crystal; space group; case; experiment; theory; result
intermetallic Sc₂Zr (201̄) surface; C2/m; -; -; r2SCAN; surface energy σ 1.46 J/m^2
intermetallic Ti₃Sn; Pm3̄m; -; -; PBEsol+DMFT at 600 K with a fixed double counting, paramagnetic; "band gap of the paramagnetic state from DMFT 0.0 eV; m*/m_band (DMFT) 1.37; Sommerfeld parameter γ per f.u. in dynamical mean-field theory (DMFT) 18.7 mJ/(mol K²); largest equal-time local moment along one axis in DMFT 1.70 μ_B; largest long-lived local moment along one axis in paramagnetic DMFT 0.39 μ_B"
hafnium tin oxide Hf₃SnO₈; P1; -; -; r2SCAN; magnetic moment 0.00 μB/atom
intermetallic PdAu; R3̄m; -; -; the RPA on the bulk modulus (on r²SCAN's orbitals); B0 (RPA) 178.7 GPa
Sr2Au3Ga5; Ibam; -; -; r2SCAN; magnetic moment 0.00 μB/atom
indium vanadium oxide InV₂O₆; C2/m; -; -; HSE06; average volume per atom 11.5 Å³/atom
scandium zinc sulfide Sc₄ZnS₂; Cmcm; (130) surface; -; r2SCAN; surface energy σ 0.95 J/m^2
ThCN; C2/m; -; -; derived from the RPA on the volume (on r²SCAN's orbitals); thorium density in the compound from the random-phase approximation 7.61 g/cm^3
intermetallic MnAl₄; I4/m; -; -; r2SCAN; magnetic moment 0.00 μB/atom
lead bismuth telluride Pb₄Bi₂Te₇; R3̄m; -; -; r2SCAN; magnetic moment 0.00 μB/atom
Ba₄OF₆; P6₃mc; -; -; HSE06; average volume per atom 20.5 Å³/atom
chalcopyrite ZnSiAs₂; -; -; band gap = 1.7 eV (chalcopyrite, 298 K); evGW0; calculated E_gap 1.98 eV